Q: What does r2SCAN give for Ba4PdO6 in R-3c?
A: The highest lattice vibrational frequency is 509 cm-1, the highest longitudinal-optic mode frequency at the Brillouin zone centre is 509 cm-1, the average phonon frequency is 244 cm-1, the Debye characteristic temperature from the first moment of the phonon spectrum is 468 K, the maximum phonon gap width Δω_max is 8 cm-1 and the zero-point energy (ZPE) is 45.4 meV/atom.

Q: What does r2SCAN and r2SCAN+rVV10 give for Cd3Te2S in P3m1?
A: The static k value is 10.6.

Q: What does r2SCAN+SOC give for holes in SrLa4ON4 in I4/m (remark: The undoped crystal's own electrons and holes change the coefficient by 10 μV/K or more up to 10¹⁸ per cm³ at 600 K and up to 10¹⁹ at 900 K, and the second set's often at heavier doping and lower temperature too. Those values, of which some even have their sign reversed, hang on the gap, and on giving electrons and holes the same relaxation time. r2SCAN usually makes a gap too narrow. HSE06 gives these bands a gap of 1.31 eV)?
A: The Seebeck coefficient S at T = 300 K and doping concentration 1e+18 cm⁻³ is 658 uV/K, the Seebeck coefficient S at T = 300 K and doping concentration 1e+19 cm⁻³ is 460 uV/K, the Seebeck coefficient S at T = 300 K and doping concentration 1e+20 cm⁻³ is 262 uV/K and the Seebeck coefficient S at T = 300 K and doping concentration 1e+21 cm⁻³ is 73 uV/K.

Task: estimate the r2SCAN+SOC result for Ag2ZnSnTeS3 in Cm (remark: The undoped crystal's own electrons and holes change the coefficient by 10 μV/K or more up to 10¹⁹ per cm³ at 600 K and up to 10²⁰ at 900 K, and the second set's often at heavier doping and lower temperature too. Those values, of which some even have their sign reversed, hang on the gap, and on giving electrons and holes the same relaxation time. r2SCAN usually makes a gap too narrow. HSE06 gives these bands a gap of 0.89 eV).
Answer: σ3/τ (undoped, 300 K) 0.0020 ×10¹⁸ per Ω m s, σ3/τ (undoped, 600 K) 0.16 ×10¹⁸ per Ω m s and σ3/τ (undoped, 900 K) 0.77 ×10¹⁸ per Ω m s

Q: What does r2SCAN+U give for La2CoGaO6 in R-3?
A: The averaged LO-phonon energy ELO is 60 meV.

Q: What does HSE06+SOC give for n-type carriers in K3LuV2O8 in P-3m1?
A: The Seebeck coefficient S at T = 300 K and doping concentration 1e+18 cm⁻³ is -597 uV/K, the Seebeck coefficient S at T = 300 K and doping concentration 1e+19 cm⁻³ is -400 uV/K, the Seebeck coefficient S at T = 300 K and doping concentration 1e+20 cm⁻³ is -218 uV/K and the Seebeck coefficient S at T = 300 K and doping concentration 1e+21 cm⁻³ is -82 uV/K.

Q: What does r2SCAN give for Cu3NbTe2S2 in Cmm2 (evaluated at temperature T = 300 K)?
A: The a-axis κph within one 100 nm crystallite is 3.0 W/m-K, the b-axis κph within one 100 nm crystallite is 3.0 W/m-K and the c-axis lattice thermal conductivity of a single 100 nm grain is 2.6 W/m-K.

Q: What does HSE06+SOC give for Cu2HgSnTe3Se in Cm?
A: The ratio of electrical conductivity to relaxation time along the highest-conductivity axis at 300 K without doping is 0.044 ×10¹⁸ per Ω m s, the ratio of electrical conductivity to relaxation time along the highest-conductivity axis at 600 K without doping is 0.60 ×10¹⁸ per Ω m s, the ratio of electrical conductivity to relaxation time along the highest-conductivity axis at 900 K without doping is 1.9 ×10¹⁸ per Ω m s, the electrical conductivity divided by relaxation time (undoped, second-best conducting axis, 300 K) is 0.035 ×10¹⁸ per Ω m s, the electrical conductivity divided by relaxation time (undoped, second-best conducting axis, 600 K) is 0.49 ×10¹⁸ per Ω m s and the electrical conductivity divided by relaxation time (undoped, second-best conducting axis, 900 K) is 1.6 ×10¹⁸ per Ω m s.

Q: What does r2SCAN+rVV10 give for AgBiSe3 in Cmcm?
A: The phonon free energy Fph(50 K) is 16 meV/atom, the phonon free energy Fph(100 K) is 7 meV/atom, the phonon free energy Fph(200 K) is -25 meV/atom, the phonon free energy Fph(298 K) is -70 meV/atom, the phonon free energy Fph(600 K) is -250 meV/atom and the phonon free energy Fph(1000 K) is -549 meV/atom.

Task: estimate the r2SCAN result for BaMnRhO6 in P312.
Answer: root-mean-square displacement of Ba along one axis at 0 K 0.040 Å, root-mean-square displacement of Mn along one axis at 0 K 0.038 Å, root-mean-square displacement of Rh along one axis at 0 K 0.033 Å and root-mean-square displacement of O along one axis at 0 K 0.059 Å

Task: estimate the r2SCAN+SOC result for Ag3(SeO4)F in P-43m (remark: The undoped crystal's own electrons and holes change the coefficient by 10 μV/K or more up to 10¹⁸ per cm³ at 600 K and up to 10²⁰ at 900 K, and the second set's often at heavier doping and lower temperature too. Those values, of which some even have their sign reversed, hang on the gap, and on giving electrons and holes the same relaxation time. r2SCAN usually makes a gap too narrow. HSE06 gives these bands a gap of 1.97 eV).
Answer: S_undoped(600 K) with DOS scattering -520 uV/K and S_undoped(900 K) with DOS scattering -335 uV/K

Task: estimate the r2SCAN+rVV10 result for Sr2GaSbSe5 in Cmc21 (evaluated at temperature T = 300 K).
Answer: median heat-carrier speed in the least thermally conductive direction 1.3 km/s and median lifetime of the phonons responsible for heat conduction along the hardest heat-flow direction 9.7 ps